{"compound": "Ca2MgMoO6", "space_group": "P-1", "method": "r2SCAN", "ρ [g/cm3]": 3.86, "formation energy ΔEcp relative to the most competing phases [meV per atom]": 90, "crystal binding energy relative to isolated atoms [eV per atom]": 5.66}
{"compound": "chalcopyrite CuAlTe2", "method": "r2SCAN+rVV10", "ρ [g/cm3]": 5.31, "formation energy ΔEcp relative to the most competing phases [meV per atom]": -32, "crystal binding energy relative to isolated atoms [eV per atom]": 3.62, "experiment": "density 5.47 g/cm³ (chalcopyrite, 298 K)"}
{"compound": "Fe3Ni", "space_group": "P4/nmm", "method": "r2SCAN", "ρ [g/cm3]": 8.16, "formation energy ΔEcp relative to the most competing phases [meV per atom]": 44, "crystal binding energy relative to isolated atoms [eV per atom]": 4.68, "DOS at EF [per eV per atom]": 0.84}
{"compound": "KIrGe", "space_group": "P4/nmm", "method": "r2SCAN+rVV10", "ρ [g/cm3]": 7.16, "crystal binding energy relative to isolated atoms [eV per atom]": 4.23, "DOS at EF [per eV per atom]": 0.333}
{"compound": "KZnZrF7", "space_group": "Cmcm", "method": "r2SCAN", "ρ [g/cm3]": 3.88, "formation energy ΔEcp relative to the most competing phases [meV per atom]": 18, "crystal binding energy relative to isolated atoms [eV per atom]": 4.87}
{"compound": "β-Hg2MoO4", "method": "r2SCAN+rVV10", "ρ [g/cm3]": 7.67, "formation energy ΔEcp relative to the most competing phases [meV per atom]": 20, "crystal binding energy relative to isolated atoms [eV per atom]": 4.08}
{"compound": "Cs2SiSb2", "space_group": "C2/c", "method": "r2SCAN+rVV10", "ρ [g/cm3]": 4.34, "formation energy ΔEcp relative to the most competing phases [meV per atom]": 41, "crystal binding energy relative to isolated atoms [eV per atom]": 2.84}
{"compound": "Ni2CoO6", "space_group": "Pnnm", "method": "r2SCAN", "ρ [g/cm3]": 5.90, "formation energy ΔEcp relative to the most competing phases [meV per atom]": 80, "crystal binding energy relative to isolated atoms [eV per atom]": 4.34, "DOS at EF [per eV per atom]": 0.27}
{"compound": "RbDyS2", "space_group": "R-3m", "method": "r2SCAN+rVV10", "ρ [g/cm3]": 4.83, "formation energy ΔEcp relative to the most competing phases [meV per atom]": -195}
{"compound": "Sr2CdIrO6", "space_group": "P21/c", "method": "r2SCAN", "ρ [g/cm3]": 7.05, "formation energy ΔEcp relative to the most competing phases [meV per atom]": -29, "crystal binding energy relative to isolated atoms [eV per atom]": 4.80}
{"compound": "PrNiIn", "space_group": "P-62m", "method": "r2SCAN", "ρ [g/cm3]": 8.00, "formation energy ΔEcp relative to the most competing phases [meV per atom]": 4, "DOS at EF [per eV per atom]": 0.96}
{"compound": "VMnCo2", "space_group": "Fm-3m", "method": "r2SCAN", "ρ [g/cm3]": 7.83, "formation energy ΔEcp relative to the most competing phases [meV per atom]": -34, "crystal binding energy relative to isolated atoms [eV per atom]": 4.53, "DOS at EF [per eV per atom]": 0.65}